DFT results

HSE06 ΔSCF on r2SCAN geometries run on a-In–Ga–Zn–O with cation ratio In:Ga:Zn = 2:1:1, O atom (of a hydroxyl; neighbours In at 2.13 Å (which has 5 O), In at 2.13 Å (6 O), In at 2.53 Å (3 O); H at 1.005 Å; 1.0 Å from the defect) at interstitial H (charge -1; as a hydroxyl; nearest metals In at 2.6 Å, In at 2.6 Å, Ga at 2.6 Å, In at 3.0 Å and In at 3.1 Å) (remark: a learned potential made the glass; it may ionize in a larger cell; metals trap two of the electrons, and in HSE06 such forms are almost never as stable as charge +1; includes a lasting rearrangement of the glass; without the cell's charged background, about 0.2 eV higher per unit of positive charge) finished: O 1s core-level binding energy shift relative to the O average in the defect-free film = 1.16 eV
PBEsol ΔSCF on HSE06 geometries run on HfO2 on the Ga-terminated GaAs(001) surface, O atom (bonded to 4 Hf at 2.07 to 2.27 Å; 6.0 Å into the amorphous HfO2 from the interface) in a stack (remark: atoms' shifts narrowly missed their lab check; one small model of the interface) finished: O 1s core-level shift with respect to the mean binding energy in the a-HfO2 interior = 0.56 eV, initial-state ΔBE(O 1s) vs. mean line in the a-HfO2 interior = 0.48 eV, final-state (relaxation) component of the O 1s chemical shift referenced to the mean peak position inside the amorphous HfO2 = 0.08 eV
r2SCAN ΔSCF on HSE06 geometries run on Al2O3 film on the GaN(0001) substrate, O atom (bonded to 1 H at 0.97 Å and 2 Al at 1.85 to 2.05 Å; bonded to the added H; 3.9 Å into the amorphous Al2O3 from the interface at the N face (000-1) of GaN) at interstitial H (charge +1; 3.5 Å into the amorphous Al2O3 from the interface at the N face (000-1) of GaN) in a stack (remark: atoms' shifts narrowly missed their lab check; one small model of the interface; the glass has partly ordered; includes a wider rearrangement of the stack) finished: change in the same atom's O 1s binding energy on introducing the defect = 1.74 eV
LAK ΔSCF on r2SCAN geometries run on a-InGaZnO4 (low density, 5.24 g/cc), O atom (of a hydroxyl; neighbours In at 2.07 Å (which has 6 O), In at 2.11 Å (6 O); H at 0.977 Å; 0.98 Å from the defect) at an O vacancy holding two H (charge +2; as one H on metal and a hydroxyl; the missing O was bonded to 2 Ga and 2 Zn; nearest metals Ga at 1.8 Å, Ga at 1.9 Å, Zn at 2.6 Å, Zn at 3.4 Å and Zn at 3.6 Å) (remark: a learned potential made the glass; includes a lasting rearrangement of the glass; without the cell's charged background, about 0.2 eV higher per unit of positive charge) finished: O 1s core-level binding energy shift relative to the O average in the defect-free film = 1.01 eV